formula & symmetry & method & result \\
\hline
Ba2Rh3PtSb4 & P-4m2 & r2SCAN meta-GGA & interband ε2 (0.5 eV) 54; interband ε2 (0.75 eV) 39; interband ε2 (1 eV) 30; interband ε2 (1.25 eV) 22; interband ε2 (1.5 eV) 12; interband ε2 (2 eV) 10 \\
YTa$_{3}$O$_{9}$ & P2$_{1}$/m & r2SCAN meta-GGA & hole mass (along b) 1.7 m_e; hole mass (at 12° from the normal to the ab plane) 3.7 m_e; hole mass (at 12° from a) 9.4 m_e \\
RhAuIn$_{2}$ & P4/mmm & r2SCAN meta-GGA & states at the Fermi level 0.47 per eV per atom \\
PtAu2Zn & P4/mmm & r2SCAN meta-GGA & shear modulus 54.5 GPa; Young's modulus 148 GPa; Poisson ratio 0.36; density 17.1 g/cm³; hydrostatic bulk modulus 177 GPa; universal anisotropy index 0.44 \\